DFT results

rock-salt AgCl (Fm-3m), neutral Ag self-interstitial, 32-atom cell, Ag-rich
functional: PBEsol
formation energy: 1.43 eV